First-principles data

According to scalar-relativistic ωB97M-V, an isolated pair of neutral K and Tc atoms (lowest electronic state found, relative to the separate atoms) (remark: not checked against measurements) has an interaction energy (1.2 Å apart) of 50.95 eV, an interaction energy (1.3 Å apart) of 34.10 eV, an interaction energy (1.4 Å apart) of 22.62 eV, an interaction energy (1.5 Å apart) of 14.70 eV, an interaction energy (1.6 Å apart) of 9.424 eV and an interaction energy (1.8 Å apart) of 3.877 eV.
At the scalar-relativistic LDA level, an isolated pair of neutral C and Re atoms (lowest electronic state found, relative to the separate atoms) (remark: not checked against measurements) shows an interaction energy (0.2 Å apart) of 7124.1 eV, an interaction energy (0.25 Å apart) of 4344.5 eV, an interaction energy (0.3 Å apart) of 2831.5 eV, an interaction energy (0.35 Å apart) of 1908.4 eV, an interaction energy (0.4 Å apart) of 1318.3 eV and an interaction energy (0.45 Å apart) of 934.4 eV.
According to scalar-relativistic ωB97M-V, the isolated neutral K–Rb diatomic system (lowest electronic state found, relative to the separate atoms) (remark: not checked against measurements) has an interaction energy (3.25 Å apart) of -0.325 eV and an interaction energy (3.5 Å apart) of -0.491 eV.
According to scalar-relativistic r2SCAN, the isolated neutral Mg–Co diatomic system (lowest electronic state found, relative to the separate atoms) (remark: not checked against measurements; r2SCAN's free Co atom has a configuration that isn't the lowest in CCSD(T)) has an interaction energy (1.4 Å apart) of 9.154 eV, an interaction energy (1.5 Å apart) of 6.072 eV, an interaction energy (1.6 Å apart) of 4.015 eV, an interaction energy (1.8 Å apart) of 1.278 eV, an interaction energy (2 Å apart) of -0.136 eV and an interaction energy (2.2 Å apart) of -0.792 eV.
According to scalar-relativistic ωB97M-V, the isolated neutral Be–Tc diatomic system (lowest electronic state found, relative to the separate atoms) (remark: not checked against measurements) has an interaction energy (0.8 Å apart) of 80.79 eV, an interaction energy (0.9 Å apart) of 48.86 eV, an interaction energy (1 Å apart) of 29.79 eV, an interaction energy (1.1 Å apart) of 18.49 eV, an interaction energy (1.2 Å apart) of 11.22 eV and an interaction energy (1.3 Å apart) of 6.809 eV.
At the scalar-relativistic r2SCAN level, the isolated neutral Mg–Ni diatomic system (lowest electronic state found, relative to the separate atoms) (remark: not checked against measurements) shows an interaction energy (1 Å apart) of 51.00 eV, an interaction energy (1.1 Å apart) of 31.14 eV, an interaction energy (1.2 Å apart) of 19.41 eV, an interaction energy (1.3 Å apart) of 12.29 eV, an interaction energy (1.4 Å apart) of 7.811 eV and an interaction energy (1.5 Å apart) of 4.915 eV.
At the scalar-relativistic MP2 level, the isolated neutral F–K diatomic system (lowest electronic state found, relative to the separate atoms) (remark: not checked against measurements) shows an interaction energy (0.9 Å apart) of 50.42 eV, an interaction energy (1 Å apart) of 31.61 eV, an interaction energy (1.1 Å apart) of 20.44 eV, an interaction energy (1.2 Å apart) of 13.04 eV, an interaction energy (1.3 Å apart) of 7.566 eV and an interaction energy (1.4 Å apart) of 3.399 eV.
According to scalar-relativistic Hartree-Fock, the isolated neutral S–Cd diatomic system (lowest electronic state found, relative to the separate atoms) (remark: not checked against measurements) has an interaction energy (2 Å apart) of 1.181 eV and an interaction energy (2.2 Å apart) of -0.124 eV.
According to scalar-relativistic r2SCAN, the isolated neutral Tc–Cs diatomic system (lowest electronic state found, relative to the separate atoms) (remark: not checked against measurements) has an interaction energy (0.35 Å apart) of 8862.8 eV, an interaction energy (0.4 Å apart) of 6115.4 eV, an interaction energy (0.45 Å apart) of 4413.7 eV, an interaction energy (0.5 Å apart) of 3279.7 eV, an interaction energy (0.6 Å apart) of 1872.4 eV and an interaction energy (0.7 Å apart) of 1084.5 eV.
At the scalar-relativistic Hartree-Fock level, the isolated neutral As–Re diatomic system (lowest electronic state found, relative to the separate atoms) (remark: not checked against measurements) shows an interaction energy (0.35 Å apart) of 8508.4 eV, an interaction energy (0.4 Å apart) of 5794.6 eV, an interaction energy (0.45 Å apart) of 4083.1 eV, an interaction energy (0.5 Å apart) of 2936.2 eV, an interaction energy (0.6 Å apart) of 1537.2 eV and an interaction energy (0.7 Å apart) of 848.7 eV.
According to scalar-relativistic PBE0, an isolated pair of neutral Ta and Tl atoms (lowest electronic state found, relative to the separate atoms) (remark: not checked against measurements) has an interaction energy (0.45 Å apart) of 7785.6 eV, an interaction energy (0.5 Å apart) of 5443.3 eV, an interaction energy (0.6 Å apart) of 2785.5 eV, an interaction energy (0.7 Å apart) of 1542.4 eV, an interaction energy (0.8 Å apart) of 893.5 eV and an interaction energy (0.9 Å apart) of 536.1 eV.
At the scalar-relativistic LDA level, an isolated pair of neutral Ar and Ru atoms (lowest electronic state found, relative to the separate atoms) (remark: not checked against measurements) shows an interaction energy (0.25 Å apart) of 8430.6 eV, an interaction energy (0.3 Å apart) of 5587.8 eV, an interaction energy (0.35 Å apart) of 3873.5 eV, an interaction energy (0.4 Å apart) of 2689.1 eV, an interaction energy (0.45 Å apart) of 1924.0 eV and an interaction energy (0.5 Å apart) of 1416.5 eV.
At the scalar-relativistic r2SCAN level, the isolated neutral Zn–Ag diatomic system (lowest electronic state found, relative to the separate atoms) (remark: not checked against measurements) shows an interaction energy (0.3 Å apart) of 8817.4 eV, an interaction energy (0.35 Å apart) of 5910.3 eV, an interaction energy (0.4 Å apart) of 4112.1 eV, an interaction energy (0.45 Å apart) of 2968.2 eV, an interaction energy (0.5 Å apart) of 2133.0 eV and an interaction energy (0.6 Å apart) of 1120.1 eV.
At the scalar-relativistic Hartree-Fock level, the isolated neutral Ti–Cs diatomic system (lowest electronic state found, relative to the separate atoms) (remark: not checked against measurements) shows an interaction energy (1.3 Å apart) of 63.25 eV, an interaction energy (1.4 Å apart) of 45.42 eV, an interaction energy (1.5 Å apart) of 33.19 eV, an interaction energy (1.6 Å apart) of 24.16 eV, an interaction energy (1.8 Å apart) of 13.02 eV and an interaction energy (2 Å apart) of 7.320 eV.
At the scalar-relativistic PBE0 level, the isolated neutral Na–Hg diatomic system (lowest electronic state found, relative to the separate atoms) (remark: not checked against measurements) shows an interaction energy (0.6 Å apart) of 743.7 eV, an interaction energy (0.7 Å apart) of 439.6 eV, an interaction energy (0.8 Å apart) of 272.5 eV, an interaction energy (0.9 Å apart) of 174.7 eV, an interaction energy (1 Å apart) of 114.3 eV and an interaction energy (1.1 Å apart) of 75.55 eV.
At the scalar-relativistic ωB97M-V level, the isolated neutral F–Si diatomic system (lowest electronic state found, relative to the separate atoms) (remark: not checked against measurements) shows an interaction energy (0.1 Å apart) of 9483.1 eV, an interaction energy (0.125 Å apart) of 6661.2 eV, an interaction energy (0.15 Å apart) of 4927.8 eV, an interaction energy (0.2 Å apart) of 2964.1 eV, an interaction energy (0.25 Å apart) of 1896.0 eV and an interaction energy (0.3 Å apart) of 1256.3 eV.
At the scalar-relativistic r2SCAN level, the isolated neutral Te–Re diatomic system (lowest electronic state found, relative to the separate atoms) (remark: not checked against measurements) shows an interaction energy (0.9 Å apart) of 481.7 eV and an interaction energy (1 Å apart) of 307.0 eV.
According to scalar-relativistic LDA, the isolated neutral B–I diatomic system (lowest electronic state found, relative to the separate atoms) (remark: not checked against measurements) has an interaction energy (0.2 Å apart) of 5118.8 eV, an interaction energy (0.25 Å apart) of 3199.9 eV, an interaction energy (0.3 Å apart) of 2108.2 eV, an interaction energy (0.35 Å apart) of 1462.8 eV, an interaction energy (0.4 Å apart) of 1060.1 eV and an interaction energy (0.45 Å apart) of 789.0 eV.
At the scalar-relativistic ωB97M-V level, an isolated pair of neutral N and W atoms (lowest electronic state found, relative to the separate atoms) (remark: not checked against measurements; lacks spin-orbit coupling, which matters here) shows an interaction energy (1.4 Å apart) of -3.044 eV and an interaction energy (1.5 Å apart) of -5.077 eV.
At the scalar-relativistic Hartree-Fock level, the isolated neutral Zr–Nb diatomic system (lowest electronic state found, relative to the separate atoms) (remark: not checked against measurements) shows an interaction energy (0.3 Å apart) of 10010.4 eV, an interaction energy (0.35 Å apart) of 6740.1 eV, an interaction energy (0.4 Å apart) of 4796.5 eV, an interaction energy (0.45 Å apart) of 3403.7 eV, an interaction energy (0.5 Å apart) of 2432.1 eV and an interaction energy (0.6 Å apart) of 1348.9 eV.
At the scalar-relativistic ωB97M-V level, an isolated pair of neutral Se and Ru atoms (lowest electronic state found, relative to the separate atoms) (remark: not checked against measurements) shows an interaction energy (1.3 Å apart) of 39.93 eV, an interaction energy (1.4 Å apart) of 23.58 eV, an interaction energy (1.5 Å apart) of 13.23 eV, an interaction energy (1.6 Å apart) of 6.719 eV, an interaction energy (1.8 Å apart) of 0.008 eV and an interaction energy (2 Å apart) of -2.694 eV.
At the scalar-relativistic LDA level, an isolated pair of neutral Cd and Sb atoms (lowest electronic state found, relative to the separate atoms) (remark: not checked against measurements) shows an interaction energy (0.35 Å apart) of 9132.0 eV, an interaction energy (0.4 Å apart) of 6335.1 eV, an interaction energy (0.45 Å apart) of 4598.5 eV, an interaction energy (0.5 Å apart) of 3422.8 eV, an interaction energy (0.6 Å apart) of 1943.1 eV and an interaction energy (0.7 Å apart) of 1122.1 eV.
At the scalar-relativistic r2SCAN level, the isolated neutral He–Zr diatomic system (lowest electronic state found, relative to the separate atoms) (remark: not checked against measurements; r2SCAN's free Zr atom has a configuration that isn't the lowest in CCSD(T)) shows an interaction energy (0.6 Å apart) of 123.8 eV, an interaction energy (0.7 Å apart) of 75.85 eV, an interaction energy (0.8 Å apart) of 48.55 eV, an interaction energy (0.9 Å apart) of 31.94 eV, an interaction energy (1 Å apart) of 21.25 eV and an interaction energy (1.1 Å apart) of 14.07 eV.
At the scalar-relativistic ωB97M-V level, an isolated pair of neutral Mo and Ir atoms (lowest electronic state found, relative to the separate atoms) (remark: not checked against measurements) shows an interaction energy (0.35 Å apart) of 10790.2 eV, an interaction energy (0.4 Å apart) of 7403.9 eV, an interaction energy (0.45 Å apart) of 5159.2 eV, an interaction energy (0.5 Å apart) of 3647.0 eV, an interaction energy (0.6 Å apart) of 1963.1 eV and an interaction energy (0.7 Å apart) of 1130.4 eV.